Formula & Case & Functional & Remark & Vertical ionization energy from occupied level 18 (counted from the HOMO, degenerate levels as one) [eV] & Vertical ionization energy from occupied level 19 (counted from the HOMO, degenerate levels as one) [eV] \\
\hline
gaseous CF3SO3H & name: trifluoromethanesulfonic acid & G0W0@ωB97X-D3(BJ)//ωB97X-D3(BJ) & not checked against measurements & 36.6 & 39.4 \\